First-principles data

Crystal	Theory	dTS(C–C) of the breaking bond [angstrom]	Magnitude of the imaginary vibrational wavenumber at the saddle point, slab kept rigid [1/cm]	Q_ads^TS (Bader, net) [e]	E_ZPE(TS) − E_ZPE(IS) [eV]
dissociation step CH3C(ad) → CH3(ad) + C(ad) on C49-TiSi2(021) with silicon termination (unit cell with a < c < b)	rev-vdW-DF2	2.10	486	-2.16	-0.08
elementary step CCHCHCHCCCH2CO* + * → CH2CCCHCHCHC* + CO* on Rh(211)	rev-vdW-DF2	1.79	367	-0.91	-0.06
surface reaction cyclo[CCHCHCHCH](a) → CHCHCHCHC(a) on the Ru(10-15) facet	rev-vdW-DF2	2.01	364	-0.83	-0.05
surface reaction cyclo[CCCCHCHCH](a) → CCHCHCHCC(a) on the Ir(111) facet	rev-vdW-DF2	1.95	356	-0.56	-0.08
surface reaction cyclo[CCCCCH(O)CH](a) → CCHCH(O)CCC(a) on the Mo(110) facet	rev-vdW-DF2	1.86	398	-3.00	-0.08